First-principles data

A sheet of MnS2O6F2 (P-3) (1 layer) was studied in HSE06+D3(BJ), where its net magnetization equals 0.5 μB per atom.

Within PBEsol, Mn8Co3NiAl4 (P-43m, #215) (remark: doubtful) is found to have a net magnetization of 0.5 μB per atom.

Within BLYP, Ni4Co2AuIn3 (Pm, #6) is found to have a net magnetization of 0.4 μB per atom.

Within HSE06, the Cu2Ge3O8(100) surface (C2/m, #12) (slab thickness = 14.4 Å) (remark: not the ground state) is found to have a net magnetization of 0.2 μB per atom.